According to OFR2, OsRuP4 (space group P2/m) has an E_f of -0.6 eV atom⁻¹. According to PBEsol+D3, AlB2PAs2 (space group Imm2) (remark: doubtful: it includes the strain energy of another functional's geometry) has an E_f of -0.1 eV atom⁻¹.